Computed values

pair of neutral Li and Sc atoms in vacuum, vs. E_cm, classical scattering on the repulsive part of V(r), lowest state found by scalar-relativistic PBE0 (remark: not checked against measurements) -> momentum-transport cross section for collisions at 100 eV 1.65 Å², momentum-transport cross section for collisions at 300 eV 0.758 Å², momentum-transport cross section for collisions at 1000 eV 0.292 Å², momentum-transport cross section for collisions at 3000 eV 0.0998 Å²